Calculated properties

With r2SCAN, we obtain for Ag₇O₈ (#225) a calculated density of 6.10 g cm⁻³, an energy above the convex hull of competing phases of 47 meV atom⁻¹, a cohesive energy (E_coh) of 2.95 eV atom⁻¹ and an electronic density of states at the Fermi level N(EF) of 0.50 per eV per atom.
With r2SCAN, we obtain for PbLaO₂Cl (#11) a calculated density of 6.00 g cm⁻³, an energy above the convex hull of competing phases of 27 meV atom⁻¹ and a cohesive energy (E_coh) of 5.33 eV atom⁻¹.
Calculations on Sr₂Ag₂I (#166) with r2SCAN+rVV10 yield a calculated density of 5.22 g cm⁻³, an energy above the convex hull of competing phases of 12 meV atom⁻¹, a cohesive energy (E_coh) of 3.09 eV atom⁻¹ and an electronic density of states at the Fermi level N(EF) of 0.54 per eV per atom.
With r2SCAN, we obtain for Al₅Zr₁₉N₂₄ (#156) a calculated density of 6.47 g cm⁻³, a cohesive energy (E_coh) of 6.85 eV atom⁻¹ and an electronic density of states at the Fermi level N(EF) of 0.26 per eV per atom.
Calculations on Li₂Pt₂ZnGe₂ (#25) with r2SCAN yield a calculated density of 9.61 g cm⁻³, an energy above the convex hull of competing phases of 47 meV atom⁻¹, a cohesive energy (E_coh) of 3.94 eV atom⁻¹ and an electronic density of states at the Fermi level N(EF) of 0.35 per eV per atom.
Calculations on BiAlCl₆ (#14) with r2SCAN+rVV10 yield a calculated density of 3.28 g cm⁻³, an energy above the convex hull of competing phases of 7 meV atom⁻¹ and a cohesive energy (E_coh) of 3.30 eV atom⁻¹.
Calculations on La₂CF (#164) with r2SCAN yield a calculated density of 5.75 g cm⁻³, an energy above the convex hull of competing phases of 24 meV atom⁻¹, a cohesive energy (E_coh) of 5.74 eV atom⁻¹ and an electronic density of states at the Fermi level N(EF) of 0.42 per eV per atom.
Calculations on LiReCo₃P₁₂ (#148) with r2SCAN yield a calculated density of 5.11 g cm⁻³, an energy above the convex hull of competing phases of 78 meV atom⁻¹, a cohesive energy (E_coh) of 4.20 eV atom⁻¹ and an electronic density of states at the Fermi level N(EF) of 0.29 per eV per atom.